DFT results

r²SCAN gives CsNaPdP2 [Cmcm] an electronic contribution to the dielectric constant of 7.53. r²SCAN predicts that Cs2MgSiO4 [I-4] has an electronic contribution to the dielectric constant of 2.96, a lowest zone-center optical phonon frequency of 12 cm⁻¹ and a frequency of the highest optical mode at the Γ point (LO–TO splitting included) of 988 cm⁻¹. r²SCAN gives AlOs(CN)5 [Imm2] an electronic contribution to the dielectric constant of 2.96. r²SCAN predicts that K3VO4 [I-42m] has an electronic contribution to the dielectric constant of 2.48, a lowest zone-center optical phonon frequency of 58 cm⁻¹, a frequency of the highest optical mode at the Γ point (LO–TO splitting included) of 862 cm⁻¹ and a mean polar phonon frequency of 125 cm⁻¹. r²SCAN gives GeOsS [Pmn21] an electronic contribution to the dielectric constant of 16.65, a lowest zone-center optical phonon frequency of 111 cm⁻¹ and a frequency of the highest optical mode at the Γ point (LO–TO splitting included) of 451 cm⁻¹. r²SCAN gives La2MgTiO6 [Pmma] an electronic contribution to the dielectric constant of 4.93, a wavenumber of the softest optical phonon of -80 cm⁻¹ and a frequency of the highest optical mode at the Γ point (LO–TO splitting included) of 738 cm⁻¹. r²SCAN predicts that ZrSnF6 [R-3] has an electronic contribution to the dielectric constant of 2.37, a lowest zone-center optical phonon frequency of 41 cm⁻¹, a frequency of the highest optical mode at the Γ point (LO–TO splitting included) of 599 cm⁻¹ and a mean polar phonon frequency of 102 cm⁻¹. r²SCAN gives BiSbS2I2 [Pmn21] an electronic contribution to the dielectric constant of 8.05, a lowest zone-center optical phonon frequency of 17 cm⁻¹, a frequency of the highest optical mode at the Γ point (LO–TO splitting included) of 330 cm⁻¹ and a mean polar phonon frequency of 17 cm⁻¹. r²SCAN predicts that Li2CuAs [F-43m] has an electronic contribution to the dielectric constant of 13.19, a lowest zone-center optical phonon frequency of 136 cm⁻¹ and a frequency of the highest optical mode at the Γ point (LO–TO splitting included) of 401 cm⁻¹. r²SCAN predicts that Ba2SeCl2 [P-4m2] has an electronic contribution to the dielectric constant of 3.66. HSE predicts that LiAuSe [Cmcm] has an electronic contribution to the dielectric constant of 5.54, a lowest zone-center optical phonon frequency of 22 cm⁻¹ and a frequency of the highest optical mode at the Γ point (LO–TO splitting included) of 412 cm⁻¹. r²SCAN gives RbB2F7 [C2] an electronic contribution to the dielectric constant of 1.72. r²SCAN gives ZnThN2 [Cmc21] an electronic contribution to the dielectric constant of 7.19. r²SCAN predicts that TaVO5 [Cc] has an electronic contribution to the dielectric constant of 4.77, a lowest zone-center optical phonon frequency of 39 cm⁻¹, a frequency of the highest optical mode at the Γ point (LO–TO splitting included) of 1024 cm⁻¹ and a mean polar phonon frequency of 52 cm⁻¹. r²SCAN gives TlNbOCl4 [C2] an electronic contribution to the dielectric constant of 4.27. r²SCAN predicts that AlC2N3Te [Pmmn] has an electronic contribution to the dielectric constant of 4.19.